tetragonal SrCaTi₂N₄ [P4mm, #99] by r2SCAN + spin-orbit coupling -> valence-band spin splitting 0.00 meV, spin splitting of the conduction band 0.00 meV
Cs2CeTb2Se6 [C2/m] by r2SCAN+rVV10 -> DOS effective mass md* of the conduction band 32 m₀, 300 K effective density of conduction-band states NC 4.6e+21 cm⁻³, splitting between the lowest and second-lowest conduction bands 0.16 eV, hole mass 1.4 m₀, mh* (DOS) 3.1 m₀, effective density of states in the valence band at 300 K 1.4e+20 cm⁻³
monoclinic K₃Ce₂ZrSe₆ [C2/m, #12] by r2SCAN+rVV10 -> nearest-neighbour Zr–Se distance 2.76 angstrom, nearest-neighbour Ce–Se distance 2.95 angstrom, nearest-neighbour K–Se distance 3.22 angstrom
orthorhombic MgGa₃Al₂ [Cmmm, #65] by r2SCAN -> optical dielectric constant (real part, 633 nm) -51, imaginary part of the dielectric function at 633 nm 33
orthorhombic Rb₃TlSb₂ [Ibam, #72] by r2SCAN+rVV10 -> average Bader charge of Rb 0.73 e, average Bader charge of Tl 0.05 e, average Bader charge of Sb -1.12 e
Ti2FeRu2Rh3B2 [Pbam] by r2SCAN -> formation enthalpy -0.6 eV per atom
orthorhombic CaPdZn₃ [Cmcm, #63] by r2SCAN -> Ca 3d projected DOS at the Fermi level (states/eV per Ca atom) 0.63, Pd 4d projected DOS at the Fermi level (states/eV per Pd atom) 0.18, Zn 3d projected DOS at the Fermi level (states/eV per Zn atom) 0.008
monoclinic CaGeCl₄ [C2, #5] by r2SCAN + spin-orbit coupling -> valence-band spin splitting 3 meV, spin splitting of the conduction band 7 meV, coefficient α of the linear-in-k spin splitting in the conduction band 0.08 eV Å
monoclinic BaAl₂P₂ [P2₁/c, #14] by r2SCAN shifted to the HSE06 gap -> calculated offset of the absorption onset above the band gap 0.18 eV, direct absorption onset at α = 10 μm⁻¹ 2.22 eV, direct contribution to the absorption coefficient at 589 nm 6.1 per μm, ideal solar conversion efficiency of a 0.5 micron thick PV cell without phonon-assisted absorption 25.4 %
cubic LiVOsGe [F4̄3m, #216] by r2SCAN -> atomic volume 13 Å^3/atom
trigonal YMgNi₂Ge₂ [P3̄m1, #164] by r2SCAN -> wavelength of the dip in reflectivity 420 nm, reflectance at the dip minimum 34 %
tetragonal LiCoInF₆ [P4₂nm, #102] by r2SCAN+U -> G-modulus 31.5 GPa, E 83.1 GPa, Poisson's ratio ν 0.32, density 4.54 g/cm³, K 76.5 GPa, universal elastic anisotropy index 1.9
silinaite (NaLiSi₂O₅·2H₂O) by r2SCAN -> Vzz(Na) 1.16 ×10²¹ V/m², quadrupole asymmetry parameter for sodium 0.87, Na NQCC (absolute value) 2.92 MHz, max. NQR freq. (Na) 1.64 MHz, Vzz(Li) -0.034 ×10²¹ V/m², quadrupole asymmetry parameter for lithium 0.44
tetragonal La₂Pt₄Al₃Sn [P4̄m2, #115] by r2SCAN -> DOS at the Fermi level (SOC included) 0.55 per eV per atom
rhombohedral Sc₃Cu₂Al₇ [R3̄m, #166] by r2SCAN -> formation enthalpy -0.5 eV per atom
tetragonal Y₂Sc₂Si₂C [I4/mmm, #139] by r2SCAN -> number of 4d electrons per yttrium atom in filled states 1.9, number of 3d electrons per scandium atom in filled states 1.8, number of 3p electrons per silicon atom in filled states 3.4, mean energy of the filled silicon 3p states measured from the Fermi level -2.11 eV, number of 2p electrons per carbon atom in filled states 3.4, mean energy of the filled carbon 2p states measured from the Fermi level -2.64 eV